Within r²SCAN+U, Cs3MoF6 (Fm-3m) is found to have a conduction-band density-of-states effective mass of 0.29 m_e, an effective conduction band density of states (300 K) of 4e+18 cm^-3, an energy separation to the next conduction band of the same spin of 0.93 eV, a ΔE from CBM to opposite-spin CBM of 0.13 eV, a hole effective mass mp* of 37 m_e and a valence-band density-of-states effective mass of 33 m_e.
CoAsO4 (C2/m) was studied in r²SCAN+U+rVV10, where its b-axis hole mass mh,b equals 1.4 m_e and its a-axis hole effective mass equals 4.1 m_e.
Within DFT (r2SCAN), VRuIrZn (F-43m) is found to have a real part of the dielectric function at 633 nm of 22 and an imaginary part of the relative permittivity at 633 nm of 54.
Y2Ag2In3 (C2/m) was studied in DFT (r2SCAN), where its V/N equals 23.4 A^3/atom.